Computed values

Formula & Case & Functional & Result \\
\hline
the reactant complex of the gas-phase protolysis Pt(acac)2 + (CH3)2NNH2 → Pt(CH3N(CH3)NH)(acac) + Hacac & singlet; Hacac: acetylacetone (enol), acac: acetylacetonate & ωB97X-D3(BJ) & Pt–O distance (bond broken in the reaction) 1.99 Å; Mayer bond order (MBO) of the Pt–O bond cleaved during the reaction 1.20; H–N distance (bond broken in the reaction) 1.02 Å; Mayer bond order (MBO) of the H–N bond cleaved during the reaction 0.99; platinum–nitrogen distance for the bond that the reaction forms 4.32 Å; MBO of the Pt–N bond that forms in the reaction 0.00 \\
gas-phase protolysis Pt(MeCp)(CH3)3 + CH3CH2OH → Pt(CH3CH2O)(MeCp)(CH3)2 + CH4 & - & ωB97X-D3(BJ) & interatomic distance R(Pt-O) of the newly created bond in the first product 2.00 Å; first-product Mayer bond order for the newly created Pt–O bond 0.70; net atomic charge of Pt in the first product by Hirshfeld partitioning 0.55 e; H-C distance (new bond, second product) 1.10 Å; Mayer bond order (MBO) of the newly formed H–C bond in the second product 1.00 \\